an As dangling bond (backed by one Al, one Ga and one In) with added F near the interface of Al2O3 on As-terminated In0.5Ga0.5As(001) (1.1 Å into the In0.5Ga0.5As from interface 1, the upper As-terminated (001) face of In0.5Ga0.5As against Al2O3) was studied in TASK (remark: one site in one model; one charge is only metastable; a lower structure may be missing; the passivant doesn't stay bonded at the defect; the defect moves or rebonds away from this site; the same calculation in HSE06 missed its lab check), where its -1/-2 trap level above the In0.5Ga0.5As valence band edge equals 1.12 eV.